Simulation summary

With HSE, we obtain for a slab cut parallel to the (110) plane of Sn (~8 Å thick, outermost Sn replaced by Bi) a density of states within about 0.2 eV of the Fermi level of 0.366 states/eV per atom.
With DFT-LDA, we obtain for a two-dimensional (2D) nanosheet of Se2 Sn1 Te2 Ti1 (P2/m) (1L nanosheet) (remark: doubtful: the k-mesh, or the interpolation on it, may be too coarse) a density of states within about 0.2 eV of the Fermi level of 0.355 states/eV per atom.
Calculations on In1 Pd1 Ti1 Zr1 (P4mm) with GGA-PBEsol yield a density of states within about 0.2 eV of the Fermi level of 0.990 states/eV per atom, a mean Fermi velocity of 2.782 10⁵ m/s, a shear modulus (Hill average) of 45.34 GPa, a Young's modulus (Hill average) of 121.1 GPa, an elastic constant C11 of 155.2 GPa and an elastic constant C12 of 88.85 GPa.
Calculations on the (010) face of Au5 Cu1 (Amm2) (slab thickness = 8.5 Å) with BEEF-vdW yield a density of states within about 0.2 eV of the Fermi level of 0.330 states/eV per atom.
Calculations on Y3Sc7 (C2/m) with GGA-PBEsol yield a density of states within about 0.2 eV of the Fermi level of 1.767 states/eV per atom, a shear modulus (Hill average) of 23.88 GPa, a Young's modulus (Hill average) of 61.71 GPa, a Poisson's ratio (Hill average) of 0.292, a longitudinal speed of sound in a polycrystal of 4.649 km/s and a transverse speed of sound in a polycrystal of 2.520 km/s.
With HSE, we obtain for a slab cut parallel to the (100) plane of Au2 Cu8 Ge1 (slab thickness of about 13 Å, indexed in the ordered cell, Au atoms nearest the surface replaced with Ag) a density of states within about 0.2 eV of the Fermi level of 0.257 states/eV per atom.
Calculations on a slab cut parallel to the (101̄0) plane of Al3 Co2 Hf3 Rh1 (ca. 12 Å thick, in the ordered crystal's own setting) with HSE yield a density of states within about 0.2 eV of the Fermi level of 0.554 states/eV per atom.
With GGA-PBEsol, we obtain for the (100) face of Pd1 Pt1 Zn4 (C2/m) (slab thickness = 12.2 Å) a density of states within about 0.2 eV of the Fermi level of 0.268 states/eV per atom.